Relaxed structures from a DFT study of CH3C adsorbed on Ir(100)

They can include metastable forms and reference structures, such as a clean host or a free molecule. Learned potentials proposed many of the starting structures, and made any amorphous part.

A slab (C2H3Ir80), relaxed in rev-vdW-DF2 with the first 48 atoms held:
85
Lattice="10.9144 0 0 0 10.9144 0 0 0 25" pbc="T T F"
Ir 0 0 6
Ir 2.729 0 6
Ir 5.457 0 6
Ir 8.186 0 6
Ir 0 2.729 6
Ir 2.729 2.729 6
Ir 5.457 2.729 6
Ir 8.186 2.729 6
Ir 0 5.457 6
Ir 2.729 5.457 6
Ir 5.457 5.457 6
Ir 8.186 5.457 6
Ir 0 8.186 6
Ir 2.729 8.186 6
Ir 5.457 8.186 6
Ir 8.186 8.186 6
Ir 1.364 1.364 7.929
Ir 4.093 1.364 7.929
Ir 6.822 1.364 7.929
Ir 9.55 1.364 7.929
Ir 1.364 4.093 7.929
Ir 4.093 4.093 7.929
Ir 6.822 4.093 7.929
Ir 9.55 4.093 7.929
Ir 1.364 6.822 7.929
Ir 4.093 6.822 7.929
Ir 6.822 6.822 7.929
Ir 9.55 6.822 7.929
Ir 1.364 9.55 7.929
Ir 4.093 9.55 7.929
Ir 6.822 9.55 7.929
Ir 9.55 9.55 7.929
Ir 0 0 9.859
Ir 2.729 0 9.859
Ir 5.457 0 9.859
Ir 8.186 0 9.859
Ir 0 2.729 9.859
Ir 2.729 2.729 9.859
Ir 5.457 2.729 9.859
Ir 8.186 2.729 9.859
Ir 0 5.457 9.859
Ir 2.729 5.457 9.859
Ir 5.457 5.457 9.859
Ir 8.186 5.457 9.859
Ir 0 8.186 9.859
Ir 2.729 8.186 9.859
Ir 5.457 8.186 9.859
Ir 8.186 8.186 9.859
Ir 1.364 1.368 11.825
Ir 4.087 1.359 11.815
Ir 6.821 1.361 11.816
Ir 9.555 1.359 11.816
Ir 1.365 4.093 11.829
Ir 4.09 4.093 11.817
Ir 6.822 4.093 11.763
Ir 9.554 4.093 11.816
Ir 1.364 6.818 11.825
Ir 4.087 6.827 11.816
Ir 6.821 6.825 11.816
Ir 9.555 6.826 11.816
Ir 1.364 9.55 11.815
Ir 4.097 9.55 11.826
Ir 6.821 9.55 11.829
Ir 9.547 9.55 11.825
Ir 0 0 13.64
Ir 2.729 0 13.64
Ir 5.456 0.008 13.639
Ir 8.187 0.007 13.639
Ir 2.737 2.728 13.639
Ir 10.907 2.727 13.639
Ir 2.737 5.458 13.639
Ir 10.907 5.458 13.639
Ir 0 8.186 13.64
Ir 2.729 8.186 13.64
Ir 5.456 8.177 13.639
Ir 8.187 8.178 13.639
Ir 5.483 2.753 13.683
Ir 8.163 2.752 13.681
Ir 5.483 5.433 13.683
Ir 8.163 5.433 13.681
C 6.812 4.093 14.752
C 6.819 4.092 16.265
H 7.333 3.198 16.654
H 5.79 4.095 16.661
H 7.339 4.982 16.655

A slab (C2H3Ir80), relaxed in rev-vdW-DF2 with the first 48 atoms held:
85
Lattice="10.9144 0 0 0 10.9144 0 0 0 25" pbc="T T F"
Ir 0 0 6
Ir 2.729 0 6
Ir 5.457 0 6
Ir 8.186 0 6
Ir 0 2.729 6
Ir 2.729 2.729 6
Ir 5.457 2.729 6
Ir 8.186 2.729 6
Ir 0 5.457 6
Ir 2.729 5.457 6
Ir 5.457 5.457 6
Ir 8.186 5.457 6
Ir 0 8.186 6
Ir 2.729 8.186 6
Ir 5.457 8.186 6
Ir 8.186 8.186 6
Ir 1.364 1.364 7.929
Ir 4.093 1.364 7.929
Ir 6.822 1.364 7.929
Ir 9.55 1.364 7.929
Ir 1.364 4.093 7.929
Ir 4.093 4.093 7.929
Ir 6.822 4.093 7.929
Ir 9.55 4.093 7.929
Ir 1.364 6.822 7.929
Ir 4.093 6.822 7.929
Ir 6.822 6.822 7.929
Ir 9.55 6.822 7.929
Ir 1.364 9.55 7.929
Ir 4.093 9.55 7.929
Ir 6.822 9.55 7.929
Ir 9.55 9.55 7.929
Ir 0 0 9.859
Ir 2.729 0 9.859
Ir 5.457 0 9.859
Ir 8.186 0 9.859
Ir 0 2.729 9.859
Ir 2.729 2.729 9.859
Ir 5.457 2.729 9.859
Ir 8.186 2.729 9.859
Ir 0 5.457 9.859
Ir 2.729 5.457 9.859
Ir 5.457 5.457 9.859
Ir 8.186 5.457 9.859
Ir 0 8.186 9.859
Ir 2.729 8.186 9.859
Ir 5.457 8.186 9.859
Ir 8.186 8.186 9.859
Ir 1.364 1.366 11.816
Ir 4.09 1.369 11.813
Ir 6.822 1.368 11.816
Ir 9.553 1.369 11.813
Ir 1.364 4.098 11.825
Ir 4.089 4.093 11.816
Ir 6.822 4.09 11.822
Ir 9.554 4.093 11.816
Ir 1.364 6.816 11.828
Ir 4.092 6.817 11.824
Ir 6.822 6.831 11.825
Ir 9.551 6.817 11.824
Ir 1.364 9.549 11.817
Ir 4.09 9.549 11.813
Ir 9.553 9.549 11.813
Ir 6.822 9.555 11.813
Ir 2.731 0.002 13.636
Ir 5.456 0.004 13.635
Ir 8.187 0.004 13.635
Ir 10.912 0.002 13.636
Ir 0.001 2.727 13.639
Ir 2.728 2.727 13.639
Ir 5.45 2.716 13.638
Ir 8.193 2.716 13.638
Ir 2.74 5.455 13.644
Ir 10.903 5.455 13.644
Ir 0.001 8.189 13.639
Ir 2.728 8.189 13.639
Ir 5.448 8.216 13.639
Ir 8.194 8.216 13.639
Ir 5.448 5.463 13.751
Ir 8.194 5.463 13.751
C 6.821 5.698 15.098
C 6.821 5.878 16.564
H 5.926 6.418 16.906
H 7.729 6.392 16.911
H 6.804 4.872 17.022

A slab (C2H3Ir80), relaxed in rev-vdW-DF2 with the first 48 atoms held:
85
Lattice="10.9144 0 0 0 10.9144 0 0 0 25" pbc="T T F"
Ir 0 0 6
Ir 2.729 0 6
Ir 5.457 0 6
Ir 8.186 0 6
Ir 0 2.729 6
Ir 2.729 2.729 6
Ir 5.457 2.729 6
Ir 8.186 2.729 6
Ir 0 5.457 6
Ir 2.729 5.457 6
Ir 5.457 5.457 6
Ir 8.186 5.457 6
Ir 0 8.186 6
Ir 2.729 8.186 6
Ir 5.457 8.186 6
Ir 8.186 8.186 6
Ir 1.364 1.364 7.929
Ir 4.093 1.364 7.929
Ir 6.822 1.364 7.929
Ir 9.55 1.364 7.929
Ir 1.364 4.093 7.929
Ir 4.093 4.093 7.929
Ir 6.822 4.093 7.929
Ir 9.55 4.093 7.929
Ir 1.364 6.822 7.929
Ir 4.093 6.822 7.929
Ir 6.822 6.822 7.929
Ir 9.55 6.822 7.929
Ir 1.364 9.55 7.929
Ir 4.093 9.55 7.929
Ir 6.822 9.55 7.929
Ir 9.55 9.55 7.929
Ir 0 0 9.859
Ir 2.729 0 9.859
Ir 5.457 0 9.859
Ir 8.186 0 9.859
Ir 0 2.729 9.859
Ir 2.729 2.729 9.859
Ir 5.457 2.729 9.859
Ir 8.186 2.729 9.859
Ir 0 5.457 9.859
Ir 2.729 5.457 9.859
Ir 5.457 5.457 9.859
Ir 8.186 5.457 9.859
Ir 0 8.186 9.859
Ir 2.729 8.186 9.859
Ir 5.457 8.186 9.859
Ir 8.186 8.186 9.859
Ir 1.361 1.364 11.822
Ir 4.102 1.364 11.825
Ir 6.826 1.364 11.813
Ir 9.554 1.364 11.816
Ir 1.364 4.097 11.816
Ir 4.089 4.094 11.824
Ir 6.82 4.096 11.813
Ir 9.554 4.096 11.813
Ir 1.37 6.822 11.825
Ir 4.088 6.822 11.828
Ir 6.82 6.822 11.817
Ir 9.552 6.822 11.816
Ir 1.364 9.546 11.816
Ir 4.089 9.549 11.824
Ir 6.82 9.547 11.813
Ir 9.554 9.547 11.813
Ir 8.19 -0.001 13.635
Ir 5.487 2.737 13.639
Ir 8.19 2.729 13.635
Ir 10.901 2.736 13.638
Ir 2.726 5.446 13.644
Ir 5.46 5.458 13.639
Ir 8.187 5.455 13.635
Ir 10.913 5.458 13.639
Ir 2.726 8.197 13.644
Ir 5.46 8.185 13.639
Ir 8.187 8.188 13.636
Ir 10.913 8.185 13.639
Ir 5.487 10.906 13.639
Ir 10.901 10.907 13.638
Ir 2.734 2.738 13.751
Ir 2.734 10.905 13.751
C 2.96 1.364 15.099
C 3.132 1.364 16.566
H 3.659 0.463 16.913
H 3.658 2.267 16.914
H 2.124 1.364 17.019
